[DFT (PBE)] cotunnite-type CaH2 in Pnma, -1.6% biaxial strain in the (010) plane (remark: doubtful: the result may have an error that comes from the set-up or the analysis): CBM effective mass = 0.74 m₀